rhombohedral RbRhSe2 (space group #166) by revTPSS → calculated smallest direct gap 1.072 eV